Simulation summary

Crystal	Symmetry	Method	Result
Pd5Zn	#155	r²SCAN	reflectivity (450 nm) 58 %; reflectivity (550 nm) 61 %; reflectivity (633 nm) 63 %; reflectivity (650 nm) 63 %
Al4CaZr	#216	r²SCAN	mean atoms-in-molecules (AIM) charge on Ca 1.23 e; mean atoms-in-molecules (AIM) charge on Zr 1.05 e; mean atoms-in-molecules (AIM) charge on Al -0.57 e
Ca2Pt	#225	r²SCAN	color coordinate L* 88; a* value -11; CIE b* 9; chroma C* 14
La3PtAg2	Cmmm	r²SCAN	Ag 4d orbital occupancy per atom 9.7; occupied Ag 4d band center relative to the Fermi level -5.11 eV
Y2Pt2Bi	P4/mbm	r²SCAN	shear modulus G 35.2 GPa; elastic modulus 94.6 GPa; Poisson coefficient 0.34; theoretical density 11.3 g/cm^3; bulk modulus (K) 101 GPa; universal anisotropic index 0.09
C3H15Mo3N3S4	#2	r2SCAN+rVV10	C 2p orbital occupancy per atom 3.1; band center ε_2p − E_VBM of occupied C states -5.90 eV; S 3p orbital occupancy per atom 4.6; band center ε_3p − E_VBM of occupied S states -2.47 eV
F8Na2PuSr	#119	r²SCAN	volume per atom 14.3 Å³/atom
CsCuIrBr6	C2	r2SCAN+rVV10	μ0M 0.039 T
VRhAl2	P4/mmm	r²SCAN	reflectivity (450 nm) 52 %; reflectivity (550 nm) 52 %; reflectivity (633 nm) 58 %; reflectivity (650 nm) 59 %
B2Ru5TaY2	#127	r²SCAN	DOS(EF) 0.56 per eV per atom
HfPbS4Tl2	#15	r2SCAN+rVV10	B/G 1.92; longitudinal elastic wave velocity (vl) 3.31 km s⁻¹; vt 1.83 km s⁻¹; Debye velocity 2.04 km s⁻¹; TD 207 K; lower limit of lattice thermal conductivity 0.45 W/(m K)
Mg5Ga6	P63/mcm	r²SCAN	E_f -0.10 eV per atom
CoCsO2	#64	r2SCAN+U	average atomic basin volume of cesium from Bader analysis 34.2 Å^3; average atomic basin volume of cobalt from Bader analysis 9.8 Å^3; average atomic basin volume of oxygen from Bader analysis 16.7 Å^3
Ag8Sb	#139	r²SCAN	bulk modulus K 96 GPa
C7Re2Sc5	#65	r²SCAN	ρλ along the worst axis 134 ×10⁻¹⁶ Ω m²
Co9ScTi2	#166	r²SCAN	mean atoms-in-molecules (AIM) charge on Sc 1.59 e; mean atoms-in-molecules (AIM) charge on Ti 1.36 e; mean atoms-in-molecules (AIM) charge on Co -0.48 e